DFT results

According to DFT-r2SCAN, AcMn2H6 (P6/mmm) has an average volume per atom of 10.0 A^3/atom.
At the r2SCAN+U level, MnTl2LiF6 (I4/mmm) shows an average volume per atom of 14.1 A^3/atom.